Computed values

Within r²SCAN+D3(BJ), C$_{7}$H$_{6}$N$_{4}$S in #2 (at p = 1 GPa) is found to have a lowest q = 0 optical phonon frequency ν$_{opt}$ (minus sign if imaginary) of 58.58 1/cm.

Nb2Mo3N5 in P-6m2 was studied in PET-OMat-S (machine-learned potential), where its lowest q = 0 optical phonon frequency ν$_{opt}$ (minus sign if imaginary) equals 84.19 1/cm.

FeLa$_{2}$BaO$_{6}$ in #148 was studied in MACE-MPA-0 (machine-learned potential), where its lowest q = 0 optical phonon frequency ν$_{opt}$ (minus sign if imaginary) equals 74.48 1/cm.

Ir2RhCo4Ni in P4/mmm was studied in MACE-MPA-0 (machine-learned potential), where its lowest q = 0 optical phonon frequency ν$_{opt}$ (minus sign if imaginary) equals 98.77 1/cm.

Within GGA-PBEsol, CoMg$_{3}$O$_{4}$ in #65 is found to have a lowest q = 0 optical phonon frequency ν$_{opt}$ (minus sign if imaginary) of 202.6 1/cm.

Within PET-OMat-S (machine-learned potential), HgCd$_{2}$BeS$_{4}$ in #121 is found to have a lowest q = 0 optical phonon frequency ν$_{opt}$ (minus sign if imaginary) of 49.26 1/cm.

C$_{10}$H$_{8}$BrNO$_{2}$S in #2 was studied in rVV10, where its lowest q = 0 optical phonon frequency ν$_{opt}$ (minus sign if imaginary) equals 41.82 1/cm.

RuLaLi$_{2}$O$_{6}$ in #225 was studied in MACE-MPA-0 (machine-learned potential), where its lowest q = 0 optical phonon frequency ν$_{opt}$ (minus sign if imaginary) equals -278.2 1/cm.

Sc$_{2}$SbS in #166 was studied in GGA-PBEsol, where its lowest q = 0 optical phonon frequency ν$_{opt}$ (minus sign if imaginary) equals 165.8 1/cm.

Within GGA-PBEsol, HgNa$_{4}$P$_{2}$ in #166 (ε = +1.5% along [0001], all other strain components zero) is found to have a lowest q = 0 optical phonon frequency ν$_{opt}$ (minus sign if imaginary) of 49.97 1/cm.

MgMoN2 in P63/mmc (-1.5% biaxial strain in the (0001) plane) was studied in GGA-PBEsol, where its lowest q = 0 optical phonon frequency ν$_{opt}$ (minus sign if imaginary) equals 126.2 1/cm, its average high-frequency dielectric constant equals 11.04 and its mean long-wavelength refractive index equals 3.322.

Within GGA-PBEsol, Y$_{4}$Sr$_{4}$Ba in #139 is found to have a lowest q = 0 optical phonon frequency ν$_{opt}$ (minus sign if imaginary) of 59.96 1/cm.

Within GGA-PBEsol, hafnium silicate in #65 (at the lattice parameters of TiSiO$_{4}$) is found to have a lowest q = 0 optical phonon frequency ν$_{opt}$ (minus sign if imaginary) of -81.10 1/cm, an average high-frequency dielectric constant of 4.294 and a mean long-wavelength refractive index of 2.072. Experimentally, unstrained HfSiO4 (phase not stated) has an electronic permittivity of 3.8.

Within SevenNet-l3i5 (machine-learned potential), SnGaMn$_{4}$ in #65 (remark: doubtful: it relaxed to a cell whose proportions differ from the given one's by over 8%) is found to have a lowest q = 0 optical phonon frequency ν$_{opt}$ (minus sign if imaginary) of 66.63 1/cm.

Within r²SCAN+D3(BJ), C10H6B2F4N4 in C2/m (at 6 GPa) is found to have a lowest q = 0 optical phonon frequency ν$_{opt}$ (minus sign if imaginary) of 101.4 1/cm.

ordered NbW$_{0.5}$Mo$_{0.5}$ in #225 was studied in GGA-PBEsol, where its lowest q = 0 optical phonon frequency ν$_{opt}$ (minus sign if imaginary) equals 175.4 1/cm.